| crystal | symmetry | functional | result |
|---|---|---|---|
| Cs$_2$PSe$_5$ | P$\bar{1}$ | r2SCAN+rVV10 | effective electron mass at 17° to the a direction 0.61 mₑ; effective mass m$_n$* for electrons 13° away from [01$\bar{1}$] 1.7 mₑ; effective mass m$_n$* for electrons 19° away from [1$\bar{1}$$\bar{1}$] 9.0 mₑ |
| PaSeSBr | P3m1 | r2SCAN+rVV10 | m$_e$* in the ab plane 9.4 mₑ; c-axis electron effective mass 19 mₑ |
| Ba$_2$CaP$_2$ | P2$_1$/c | r2SCAN+rVV10 | effective mass m$_n$* for electrons 14° away from [10$\bar{1}$] 0.58 mₑ; electron effective mass at 23° from c* 2.4 mₑ; electron m* (∥ b) 2.8 mₑ |
| HgIn2NpCl6 | R3 | r2SCAN+rVV10 | m$_e$* in the ab plane 21 mₑ |